formula & symmetry & theory & bandgap calculated using HSE06 with SOC [eV] & E_inv (HSE06, negative for inverted bands) [eV] \\
\hline
In2GeSe & I-42d & HSE06 with spin-orbit coupling & 0.32 & 0.34 \\
BiInTe2 & R-3m & HSE06 with spin-orbit coupling & 0.15 & 0.63 \\